[r2SCAN+U] (VxIn1−x)2O3 (x = 0.625) (C2/c, monoclinic), chemically disordered alloy: average nearest-neighbor distance d(V–O) = 2.05 Å, average nearest-neighbor distance d(In–O) = 2.17 Å